Simulation summary

| Formula | Case | Theory | Remark | Segregation energy relative to a substitutional site in bulk Rh (negative = favorable segregation) [eV] |
|---|---|---|---|---|
| Cr at the Σ5 (310)[001] symmetric tilt grain boundary in fcc Rh | substituting for Rh 0.6 Å from the boundary plane, one solute atom per 0.91 nm² | r2SCAN | this method missed its lab check | 0.19 |